Simulation summary

m-ZrO2(-111) fluorinated to 18.0 F per nm², reaction Zr* + 4 F* + 3 SiCl4(g) → Zr vacancy + ZrFCl3(g) + 3 SiFCl3(g) at a top Zr atom (originally bonded to 6 F; already out on the surface, 6.4 Å from its lattice site), on a reconstructed surface, cell area 1.33 nm² / ωB97M-V//r2SCAN+rVV10 (remark: r2SCAN+rVV10 missed its lab check on which materials etch; the surface has many rebuilt forms, and lower ones may exist; the surface is metastable, as it has a lower form) / overall ΔE per removed atom: 1.63 eV
amorphous SiO2 with an areal OH density of 4.1 groups/nm², reaction O-H* + O-SbCl2* → (O)2SbCl* + HCl (later ligand exchange; following O-H* + SbCl3 → O-SbCl2* + HCl; the grafted Sb is bonded to one O of the surface), 1.45 nm² surface cell / transition-state theory on rev-vdW-DF2//r2SCAN+rVV10 (remark: r2SCAN+rVV10 missed its lab check on barriers; one patch of a glass that a learned potential made; this method's largest rise lies between other states) / log10 of the rate constant in s⁻¹ at 100 °C: 1.4 / log10 of the rate constant in s⁻¹ at 200 °C: 3.6 / log10 of the rate constant in s⁻¹ at 300 °C: 5.1 / log10 of the rate constant in s⁻¹ at 400 °C: 6.1
ordered In0.25Al0.75As (space group P-43m), Na dopant on an Al site, ordered alloy / DFT-r2SCAN / minimum Na–As interatomic distance in charge state -1: 2.68 Å / distance of the Na atom from the lattice site, charge -1: 0.27 Å / minimum Na–As interatomic distance in charge state -2: 2.66 Å / distance of the Na atom from the lattice site, charge -2: 0.03 Å
Ga dangling bond (back-bonds to two As and one O) near Al2O3 on In0.5Ga0.5As(001) with a cation-terminated surface, 0.5 Å into the In0.5Ga0.5As from interface 1, the upper cation-terminated (001) face of In0.5Ga0.5As against Al2O3, total charge 0, reaction: Ga-H + H′2 → Ga-H′ + HH′ / r2SCAN+rVV10 (remark: one path at one site in one model; not checked against measurements) / barrier for the forward reaction: 1.36 eV / back-reaction barrier, Eb,rev: 1.33 eV / reaction energy ΔEr (EFS − EIS): 0.02 eV
initially bare Si(111), with adatoms and rest atoms (2×2), then modified (added H: 1.3 per nm²), recoil ejection of SiH from the surface, 9.114 eV center-of-mass recoil of SiH along the outward normal, with its Si atom 1.49 Å below the highest atom and 3 Si-Si bonds to the substrate, cell area 1.54 nm², T = 0 K, one trajectory / r2SCAN molecular dynamics / peak restoring force on the SiH group: 5.28 eV/Å / outward normal displacement Δz of SiH at the force maximum: 1.14 Å / off-normal angle of the SiH trajectory as it gets clear of the surface: 2 degrees / in-plane translational energy of SiH on leaving the surface: 0.00 eV / kinetic energy of SiH in its center-of-mass frame as it clears the surface: 0.01 eV / kinetic energy in the slab upon escape of the SiH species: 0.51 eV
gaseous AsO2Cl, name: chlorodioxoarsenic / binary-encounter-Bethe (BEB) theory on G0W0 levels//ωB97X-D3(BJ) (remark: not checked against measurements) / total electron impact ionisation cross-section at 200 eV: 7.38 Å² / total electron impact ionisation cross-section at 500 eV: 4.45 Å² / total electron impact ionisation cross-section at 1000 eV: 2.72 Å²
gaseous Ru(acac)2, name: bis(acetylacetonato)ruthenium / G0W0@ωB97X-D3(BJ)//ωB97X-D3(BJ) (remark: not checked against measurements) / binding energy of occupied level 19, counted from the highest, with levels of like energy grouped: 14.2 eV / binding energy of occupied level 20, counted from the highest, with levels of like energy grouped: 14.2 eV / binding energy of occupied level 21, counted from the highest, with levels of like energy grouped: 14.4 eV / binding energy of occupied level 22, counted from the highest, with levels of like energy grouped: 14.9 eV / binding energy of occupied level 23, counted from the highest, with levels of like energy grouped: 15.1 eV / binding energy of occupied level 24, counted from the highest, with levels of like energy grouped: 16.0 eV
a free-standing (001) film of 6 cation layers cut from tetragonal (P42/nmc) HfO2, indexed on a 3.6 × 3.6 × 5.2 Å cell, at +3% biaxial strain, bare / PBEsol on r2SCAN+rVV10 geometries (remark: not checked against measurements) / relative energy of the identically strained bulk counterpart (unstrained monoclinic P21/c bulk taken as zero): 240.7 meV per cation
rearranged form of bare C54-TiSi2(001), after adsorbing 15.3 N per nm², 1.57 nm² surface cell / r2SCAN+rVV10 (remark: a rebuilt layer, which a real surface needn't reach) / total number of ruptured back bonds in the cell: 54
Mg/Sn co-doped zinc-blende AlN (16.7% Mg and 16.7% Sn, as fractions of cation sites), zero external stress, random alloy modelled by one Al32Mg8Sn8N48 SQS / r2SCAN+rVV10 (remark: the same calculation in HSE06 missed its lab check) / calculated bandgap energy (counting any defect levels): 2.22 eV
RuSi (ruthenium monosilicide) (space group Pm-3m), vacancy-mediated vanadium diffusion, replacing silicon, with a silicon-site vacancy as its partner / RPBE on r2SCAN geometries (remark: the same calculation in r2SCAN missed its lab check; the lone guest isn't fully relaxed; a moment differs between the k-meshes) / activation energy of diffusion at a fixed vacancy concentration: 3.42 eV
Ru(0001), with a quarter layer of O in hcp hollows (2×2), N atom (bonded to 2 C and Hf; N-C 1.45 to 1.46 Å, N-Hf 2.06 Å) of intact adsorbed Hf(NEt2)4, coverage 0.57 per nm² / r2SCAN ΔSCF on r2SCAN+rVV10 geometries (remark: not checked against measurements; a charge-transfer final state, so the main line may lie higher) / core-level N 1s binding-energy shift (relative to N bonded to 2 C and Hf in gaseous Hf(NEt2)4, after adding the adsorbate-free surface's work function): -0.29 eV / final-state (screening) part of the N 1s shift (relative to N bonded to 2 C and Hf in gaseous Hf(NEt2)4, after adding the adsorbate-free surface's work function): -1.48 eV